Q: What does HISS give for intermetallic Pd3Au [No. 139] (at 2 GPa) (remark: doubtful: it relaxed to a cell whose proportions differ from the given one's by over 8%)?
A: The cell volume per atom is 15 Å^3/atom.

Q: What does r²SCAN+rVV10 give for rhenium titanium molybdenum telluride (ReTiMo2Te8) [No. 25]?
A: The wavenumber of the lowest-lying optical phonon at the Brillouin zone centre (negative if imaginary) is 24.03 cm⁻¹.

Q: What does MACE-MPA-0 (machine-learned potential) give for PtCd3 [C2/m]?
A: The enthalpy of formation is -0.2 eV/atom.

Task: estimate the DFT-HSE06 result for zirconium arsenide (Zr2As) [No. 189] (remark: without LO-TO splitting).
Answer: ω_max(Γ) 301 cm⁻¹

Task: estimate the DFT-r2SCAN result for In2Al2N3As [Pm] (-3% biaxial strain in the (001) plane, other dimensions held).
Answer: mean density of states in a window of roughly ±0.2 eV centred on EF 0.106 states/eV per atom, E_strain 27.15 meV/atom and average in-plane stress (tensile positive) -10.10 GPa

Task: estimate the DFT (LDA) result for intermetallic RhNi [No. 123].
Answer: mean density of states in a window of roughly ±0.2 eV centred on EF 1.550 states/eV per atom and mean magnitude of the group velocity on the Fermi surface 3.289 10⁵ m/s

When KNbO3 (perovskite, Amm2) is measured, a = 4.007 Å (on the paper's own axes). When unstrained KNbO3 (rhombic, Amm2) is measured, the density is 4.64 g/cm³.
Task: estimate the DFT-r2SCAN result for orthorhombic perovskite KNbO3 (+1.6% biaxial strain in the (010) plane).
Answer: lattice parameter a 4.029 Å, b 5.670 Å, cell parameter along the c axis 5.834 Å, ρ_calc 4.486 g/cm³, average nearest-neighbor distance 2.084 Å and smallest first-neighbour distance of oxygen 1.867 Å

Task: estimate the DFT-PBEsol result for Na2AgAsTe4 [No. 82].
Answer: cell volume per atom 31 Å^3/atom

Q: What does DFT-r2SCAN give for intermetallic RhCu3 [No. 65]?
A: The ρ_calc is 10.01 g/cm³, the average nearest-neighbor distance is 2.572 Å, the lattice parameter a is 5.226 Å, the b is 7.182 Å, the cell parameter along the c axis is 2.594 Å and the average distance from the Rh site to its 12 nearest neighbors is 2.582 Å.

Q: What does DFT-r2SCAN give for InAl3P4 [P3m1]?
A: The lattice parameter a is 3.937 Å, the cell parameter along the c axis is 12.98 Å, the ρ_calc is 3.047 g/cm³ and the average nearest-neighbor distance is 2.392 Å.

Task: estimate the SevenNet-0 (machine-learned potential) result for intermetallic V3Cr2W7 [No. 71].
Answer: cell volume per atom 15 Å^3/atom

Q: What does DFT-r2SCAN give for β-Ga2O3 (+3% biaxial strain in the (010) plane, other dimensions held)?
A: The E_strain is 24.20 meV/atom and the average in-plane stress (tensile positive) is 11.64 GPa.

Task: estimate the DFT-r2SCAN result for Cd4HgSeTe4 [No. 160].
Answer: ρ_calc 6.060 g/cm³, average nearest-neighbor distance 2.783 Å, lattice parameter a 4.583 Å, cell parameter along the c axis 56.03 Å and average distance from the Hg site to its 4 nearest neighbors 2.830 Å

Task: estimate the PET-MAD-S 1.6 (machine-learned potential) result for HfZr4Ga [P4/mmm].
Answer: wavenumber of the lowest-lying optical phonon at the Brillouin zone centre (negative if imaginary) 59.41 cm⁻¹

Task: estimate the MACE-MPA-0 (machine-learned potential) result for In2GaPSb2 [No. 156].
Answer: cell volume per atom 31 Å^3/atom

Task: estimate the DFT-PBEsol result for CaMg2PAs [No. 156].
Answer: me* 0.38 m₀

Task: estimate the HISS result for intermetallic CdGa2 [No. 141].
Answer: mean density of states in a window of roughly ±0.4 eV centred on EF 0.338 states/eV per atom

Q: What does DFT-HSE06 give for Na2LaBiTeS3 [No. 6]?
A: The calculated bandgap energy is 2.5 eV.

Task: estimate the PET-OMat-S+D3(BJ) (machine-learned potential) result for HgCd6SeTe6 [No. 160].
Answer: incompressibility 39 GPa

Task: estimate the CAM-B3LYP+SOC result for intermetallic BaSrCa2Sn2 [No. 31].
Answer: arithmetic mean of the Voigt and Reuss shear moduli 22.72 GPa, E_VRH 55.26 GPa, maximum phonon frequency at Γ (simulation cell) 184.0 cm⁻¹, energy of mixing ΔE_mix (reference states: BaCaSn and SrCaSn, both in space group Pnma) 4.413 meV/atom, Hill-averaged Poisson ratio 0.216 and polycrystalline longitudinal elastic wave velocity vl 3.910 km/s

Q: What does r²SCAN+SOC give for HfTi2AlB [P4/mmm]?
A: The enthalpy of formation is -0.4 eV/atom.

Task: estimate the DFT-HSE06 result for BaTcN3 [Cmcm].
Answer: cell volume per atom 16 Å^3/atom

Q: What does DFT-r2SCAN give for La4YLiS8 [I-4]?
A: The average high-frequency dielectric constant is 6.912, the mean long-wavelength refractive index is 2.629 and the Δn (ne − no) is 0.043.

Q: What does rev-vdW-DF2 give for intermetallic WIr3 [No. 221]?
A: The mean density of states in a window of roughly ±0.2 eV centred on EF is 0.725 states/eV per atom and the mean magnitude of the group velocity on the Fermi surface is 4.522 10⁵ m/s.

Task: estimate the DFT-r2SCAN result for intermetallic RuIn3 [No. 136] (+3.6% shear strain between [001] and [110]).
Answer: wavenumber of the lowest-lying optical phonon at the Brillouin zone centre (negative if imaginary) 47.88 cm⁻¹

Q: What does HSE12s give for lanthanum platinum palladium phosphide (La2PtPdP2) [No. 187]?
A: The mean density of states in a window of roughly ±0.2 eV centred on EF is 0.222 states/eV per atom.

Q: What does PET-OMat-S+D3(BJ) (machine-learned potential) give for YScIn2N4 [I4/mmm]?
A: The incompressibility is 169 GPa.

Q: What does DFT-r2SCAN give for B5Bi2As2Sb [No. 160] (-1% biaxial strain in the (0001) plane)?
A: The strain component in the direction normal to (0001) is 0.265 %.

Q: What does r²SCAN+SOC give for InZn2 [R-3m]?
A: The mean density of states in a window of roughly ±0.2 eV centred on EF is 0.343 states/eV per atom and the mean magnitude of the group velocity on the Fermi surface is 11.93 10⁵ m/s.

Task: estimate the r²SCAN+rVV10 result for ScInSb2Te6 [No. 160] (on the lattice of ScBiSb2Te6).
Answer: average nearest-neighbor distance 2.970 Å and average distance from the In site to its 6 nearest neighbors 3.041 Å

Task: estimate the N12 result for AgAlSiS4 [No. 82] (+1% biaxial strain in the (001) plane, other dimensions held).
Answer: E_strain 0.690 meV/atom and average in-plane stress (tensile positive) 0.855 GPa

Q: What does SevenNet-l3i5 (machine-learned potential) give for intermetallic NiHf [No. 11] (remark: doubtful; without LO-TO splitting)?
A: The ω_max(Γ) is 193 cm⁻¹.